Computed values

When the initial uptake of HfCl4 after the inhibitor C6H6 (100 Pa; a layer with a one-molecule gap in each cell wherever it stays) on bare W(110) versus amorphous SiO2 with 4.1 OH per nm² (precursor at 10 Pa) is calculated with transition-state theory on optB88-vdW//r²SCAN+rVV10 (no better than guessing on published processes) (remark: r2SCAN+rVV10 missed its lab check on sticking probabilities; first steps on ideal surfaces, not a film's selectivity; one patch of a glass that a learned potential made; the slab has a lower form; this approach missed its lab check on selectivity; uptake on W(110) may be too high), the log10 of the uptake rate on W(110) over that on SiO2 (150 °C) is 0.0, the log10 of the uptake rate on W(110) over that on SiO2 (250 °C) is 0.0 and the log10 of the uptake rate on W(110) over that on SiO2 (350 °C) is 0.1.